reaction Ni(tmeda)Cl* + AlH3Cl* → NiH(tmeda)Cl* + AlH2Cl* on Al/Ni-terminated NiAl(110), tmeda: tetramethylethylenediamine / r2SCAN+rVV10//rev-vdW-DF2 (remark: this method puts whole depositions too far uphill) / ΔE_rxn (species adsorbed separately): -0.24 eV
amorphous TiO2 with 4.1 OH per nm², reaction RuCp2 → Ru(C5H5)* + C5H5* (RuCp2 = bis(cyclopentadienyl)ruthenium), 1.46 nm² cell / r2SCAN+rVV10 (remark: not checked against measurements; one patch of a glass that a learned potential made; the product is barely a minimum) / reaction energy from the separated reactants to the adsorbed products: 1.20 eV
cubic tantalum metal (Ta) [Im-3m, #229], solute Ru atoms / optB86b-vdW on r2SCAN geometries (remark: the same calculation in r2SCAN missed its lab check on differences between solutes) / equilibrium vacancy-mechanism diffusion activation energy Q, measured from its lowest-energy site: 4.75 eV
acid-base equilibrium [MoOF5]⁻ + H2O ⇌ H⁺ + [MoOF5(OH)]²⁻ in water / DLPNO-CCSD(T)/CBS//B3LYP-D4 plus ωB97M-V/SMD solvation with no outer waters and a literature proton hydration energy (remark: the same calculation in ωB97M-V/SMD missed its lab check; the method's mean absolute error on like measurements is 4.4 log units) / acidity constant pK_a at 25 °C: 14.2
aqueous equilibrium [GeCl(OH)3] + Cl⁻ + H⁺ ⇌ [GeCl2(OH)2(H2O)] / r2SCAN-D4/SMD//B3LYP-D4 with no outer waters and a literature proton hydration energy (remark: not checked against measurements, and ωB97M-V/SMD's mean absolute error on binding constants is 8.1 log units) / logarithm of the equilibrium constant (log_10 K) at 25 °C: 1.5
w-Al0.67Sc0.33N(0001) capacitor (Ir(111) electrodes, shorted, V = 0), film: 8 cation layers, single domain, alloy ordering: zigzag minority-cation chains, electrodes: FCC Ir strained to film, interfaces: abrupt / LDA on r2SCAN+rVV10 geometries (remark: not checked against measurements) / E⊥ in the film (normal to the film plane, negative if opposing P): 2.3 MV/cm
AlMe3 adsorbed on a free monolayer of MoS2, coverage 0.72 × 10¹⁴ cm⁻², molecular state / r2SCAN+rVV10 / net Bader charge of the adsorbate: 0.02 e / vacuum level shift ΔE_vac due to adsorption: 0.24 eV
a-Si3N4 with 4.3 NH2/nm² and 4.3 NH/nm², C atom (in C2H4; bonded to 2 H and C, and to Si of the surface) of reacted C2H4 (inserted into a surface Si-N bond), adsorbed at an areal density of 0.86/nm² / r2SCAN ΔSCF on r2SCAN+rVV10 geometries (remark: not checked against measurements; one small patch, and a learned potential made the glass; the surface is metastable, as it has a lower form; other products may be lower) / C 1s binding energy shift relative to C bonded to 2 H and C in gas-phase C2H4: -2.91 eV / initial-state C 1s binding energy shift with respect to C bound to 2 H and another C in gaseous C2H4: -1.19 eV / relaxation contribution to the C 1s chemical shift, referenced to carbon bonded to 2 H and one C in the free C2H4 molecule: -1.72 eV
gallium(III) arsenide (GaAs) [F-43m, #216], ordered alloy formed by replacing 1 out of every 4 Ga atoms with Al, charge-neutral Ga3AlAs4 cell with P-43m symmetry, sheared on the (111) plane in the [11-2] direction, remaining stresses relaxed to zero / GGA-PBEsol (remark: not checked against measurements; another distortion may set in much earlier; earlier instabilities weren't tested) / ideal shear strength (ISS) taken as the first peak in true stress: 4.99 GPa / engineering shear strain γ at the ideal shear strength: 28 % / change in ideal shear strength relative to the pure host: -1.1 %
gas-phase reaction PH2(NEt2) → PH + HNEt2 / r2SCAN-D4//PBE0-D3(BJ) (remark: not checked against measurements; the products need a change of spin) / ΔH‡ (298 K), one step: 197.2 kJ mol⁻¹
Si–N bond cleavage in the silicon nitride cluster model SiF3-NHSiH3 by two HF molecules in aqueous solution, with 3 extra water molecules treated explicitly, 1 mol L⁻¹ preassembled etchant, via an associative pathway / LC-ωPBE-D3(BJ)/SMD//B3LYP-D4 (remark: this method missed its lab check; no saddle was found, so a constrained structure stands in for it) / ΔG(TS4) vs. separated reactants (Si–N cleavage, 25 °C): -18.3 kJ mol⁻¹
gaseous SiMeCl2, name: dichloro(methyl)silicon / ωB97X-D3(BJ) / ZPE: 1.100 eV / minimum harmonic frequency ω_min: 160 cm⁻¹ / highest harmonic frequency ω_max: 3168 cm⁻¹
sinoite (disilicon dinitride oxide), O_N–V_N complex, charge +1, spin 1/2, about C1 symmetry, nucleus: O with 2 Si at 1.61 to 1.64 Å, 1.61 Å from the atom with the most spin / HSE (remark: this charge is never the stable one) / atomic p spin population ρp (PAW sphere): 0.052 electrons
first transition state in the aqueous cleavage of the Si-O bond of Si(OSiH3)(CH3)2-OSiH3 (a cluster model of a low-k organosilicate) by acid hydrolysis with H3O⁺, 3 further explicit waters, etchant at 1 mol/L, associative path; at this point: Si-O forms and H transfer / B3LYP-D4/C-PCM / Si(central)–O(leaving) bond length: 1.830 Å / abs(ν_imag): 157 cm⁻¹ / interatomic distance r(Si-O) for the developing bond: 2.273 Å / entering group–reaction centre–leaving group angle: 173 °
gas-phase reaction MoCl5(NHMe2) → MoCl5 + HNMe2 / ωB97M-V//PBE0-D3(BJ) (remark: this method missed its lab check) / bond dissociation enthalpy, ΔH_298: 115.2 kJ mol⁻¹ / Gibbs free energy change of the reaction at 298 K and 1 bar: 63 kJ mol⁻¹ / Gibbs free energy change of the reaction at 500 K and 1 bar: 27 kJ mol⁻¹ / Gibbs free energy change of the reaction at 700 K and 1 bar: -8 kJ mol⁻¹
reaction Ti(N(CH3)2)2(C2H4)Cl* → Ti(N(CH3)2)2Cl* + C2H4* on Al-terminated γ-TiAl(110) / r2SCAN+rVV10//rev-vdW-DF2 (remark: this method puts whole depositions too far uphill; the slab's lower magnetic state isn't used) / ΔE_rxn (species adsorbed separately): 0.04 eV
Cl at the coincidence interface between Rh(111) and bilayer graphene, one solute in every 0.81 nm², 13:16 surface cells coincident, 13.9° twist, graphene lattice strained by -1.6% and -1.6% / rev-vdW-DF2 (remark: the same calculation in r2SCAN missed its lab check; an idealized interface, with no sites tried inside the graphene) / change in work of separation per solute atom (Rice-Wang model, solute left on the graphene surface, negative for embrittlement): 0.59 eV
tetragonal BaTiO3(001) thin film (space group P4mm) with aluminum (001) top and bottom electrodes shorted together, 17 cation planes thick, ending in BaO, fcc Al strained to fit the film, abrupt single-domain model / PBEsol on r2SCAN+rVV10 geometries (remark: the same calculation in r2SCAN+rVV10 missed its lab check; an electrode reconstructed; sensitive to spin; carriers spilled into the film in r2SCAN+rVV10, so barriers and fields reflect a pinned band edge, not the interface; rough, as the potential in the film isn't linear; includes any change in the interface's bonding) / electron barrier change ΔΦn upon polarization switching (away from the electrode minus toward it): 0.02 eV
a-HfO2 on a-InGa3Zn2O8, Ga atom (bonded to 5 O at 1.83 to 2.11 Å; 2.2 Å from the defect's centre; 2.5 Å into the amorphous InGa3Zn2O8 from the interface) at an O vacancy (charge +2; 2.5 Å into the amorphous InGa3Zn2O8 from the interface) in a stack / HSE06 ΔSCF (remark: atoms' shifts narrowly missed their lab check; one small model of the interface; includes a wider rearrangement of the stack) / XPS binding-energy shift of Ga 2p from the same atom's defect-free value: 0.85 eV
gaseous (ethyldimethylamine)trihydridoaluminium (AlH3(NEtMe2)), Al atom (bonded to 3 H and N), isolated molecule / r2SCAN ΔSCF on r2SCAN+rVV10 geometries (remark: its lab check passed, but lacked some of these elements) / Al 2p3/2 XPS peak shift in binding energy, referenced to Al with 3 bonded Cl neighbours in AlCl3 vapour: -4.23 eV / Al 2p3/2 BE shift, initial-state part (reference: Al bonded to 3 Cl in gas-phase AlCl3): -4.06 eV / final-state contribution to the Al 2p3/2 core-level shift relative to Al bonded to 3 Cl in gas-phase AlCl3: -0.17 eV
a-In-Ga-Zn-O (In:Ga:Zn = 1:3:2) containing an H_i defect, EF at CBM, ½H2 as reference state, 168-atom structure no. 2 / HSE06 (relaxed in HSE06) (remark: a learned potential made the glass; not checked against measurements; includes a lasting rearrangement of the glass) / most-stable-site formation energy (charge -1, OH plus two adjacent trapped electrons): 0.20 eV
polar orthorhombic (Pca21) Hf0.5Zr0.5O2 with Ti on 12.5% of the cation sites, stress-free, one quasi-random Hf14Zr14Ti4O64 cell, single domain, axis 1 the long one and 3 along the polarization as counted from fluorite / GGA-PBEsol (remark: not checked against measurements) / elastic modulus C44: 79 GPa / elastic modulus C55: 74 GPa / elastic modulus C66: 118 GPa
P42/nmc-phase Hf0.5Zr0.5O2 whose cation sites are 6.25% La and whose O sites are 1.56% vacant, the vacancies compensating the dopant, Hf15Zr15La2O63 SQS supercell, one configuration, matched to the polar phase's (111) plane at 0% biaxial strain, own lowest-energy orientation / GGA-PBEsol (remark: not checked against measurements; the tetragonal cell is distorted, and is tetragonal only on average) / shortest cell edge in the pseudocubic setting: 5.101 Å / pseudocubic lattice parameter bpc, with apc ≤ bpc ≤ cpc: 5.111 Å / length of the longest pseudocubic cell edge: 5.208 Å
bare ruthenium(0001), reaction Ru(EtCp)2 → C14H17Ru* + H* (by C-H scission; Ru(EtCp)2 = bis(ethylcyclopentadienyl)ruthenium) at a full inhibitor layer of 1,3-dimethylimidazol-2-ylidene (bound by IMe → C5H7N2* + ½ H2; 3.8 per nm²), 1.57 nm² supercell / rev-vdW-DF2//r2SCAN+rVV10 (remark: not checked against measurements) / reaction energy from the separated reactants to the adsorbed products: 2.16 eV
dissociative electron ionisation of an isolated SiFBr molecule into SiBr⁺, atomic fluorine and 2 outgoing electrons / B2GP-PLYP-D3(BJ)//ωB97X-D3(BJ) (remark: not checked against measurements) / minimum energy thermochemically required for the reaction at 0 K: 13.43 eV
the reaction Rh(cyclo[CH2CH2CHCHCH2CHCHCH])(EtCp)* → Rh(EtCp)* + cyclo[CH2CH2CHCHCH2CHCHCH]* on Rh(111) / rev-vdW-DF2 (remark: DFT didn't follow the whole path) / r(Rh···C) of the scissile bond in the transition structure: 2.46 Å / TS imaginary mode frequency with a frozen slab (absolute value): 82 cm⁻¹ / net charge on the adsorbate at the saddle point (Bader partitioning): -0.32 e / ZPE correction to the forward barrier: -0.02 eV
a-Al2O3 on a-InGaZn4O7, O atom (bonded to 3 Al at 1.73 to 1.96 Å; 5.4 Å into the amorphous Al2O3 from the interface) in a stack / r2SCAN ΔSCF on HSE06 geometries (remark: atoms' shifts narrowly missed their lab check; one small model of the interface; includes this model's interface dipole) / O 1s binding energy shift relative to the average inside the amorphous InGaZn4O7: 0.64 eV
w-ZnO:Ca with Ca at 8.33% of cation sites, (0001) growth plane, 0% biaxial strain, disorder represented by a single quasi-random Zn44Ca4O48 supercell / r2SCAN+rVV10 (remark: not checked against measurements) / thickness-mode electromechanical coupling coefficient kt²: 12.5 %
B-doped Σ11 (113)[1-10] symmetric tilt grain boundary in bcc Mo, one impurity atom per 0.99 nm² / GGA-PBEsol (remark: the same calculation in r2SCAN missed its lab check) / segregation energy from interstitial solution in bulk molybdenum to the energetically most favourable site (negative if bound): -3.74 eV
product complex (PC) for the ligand exchange SiCl4(g) + Al(C2H5)3(g) → SiCl3CH2CH3(g) + Al(C2H5)2Cl(g), multiplicity: singlet / ωB97X-D3(BJ) / Al-Cl internuclear distance for the bond formed in going from reactants to products: 2.14 Å / Mayer bond order of the new Al–Cl bond made by the reaction: 1.03
amorphous InGaZnO4 cooled from the melt at 3 K/ps, Ga atom (bonded to 4 O; 3.17 Å from the defect) at an O vacancy holding two H (charge 0; as two H on metals; the missing O was bonded to 1 In, 1 Ga and 2 Zn; nearest metals Ga at 1.9 Å, Zn at 2.2 Å, In at 2.4 Å, Zn at 2.5 Å and Ga at 3.5 Å) / r²SCAN (remark: not checked against measurements; a learned potential made the glass; with the core hole its sign may differ) / Ga 1s binding energy shift in the initial-state approximation, relative to the Ga mean in the pristine film: -0.31 eV / Ga 1s binding energy shift in the initial-state approximation, relative to the same atom without the defect: -0.03 eV
gas-phase dissociative ionization e⁻ + ZrCl4(thf) → ZrCl3(thf) + Cl⁺ + 2 e⁻, thf: tetrahydrofuran / ωB97M-V//ωB97X-D3(BJ) (remark: not checked against measurements) / minimum energy thermochemically required for the reaction at 0 K: 17.70 eV